Simulation summary

crystal & space group & system & functional & remark & atomic volume [Å^3/atom] \\
\hline
Cr5Pb & #65 & - & DFT (r2SCAN) & doubtful: it relaxed to a cell whose proportions differ from the given one's by over 8% & 16.3 \\
Ta3NbCo4Ge4 & #215 & -0.5% [110] uniaxial strain & r²SCAN+rVV10 & - & 15.0 \\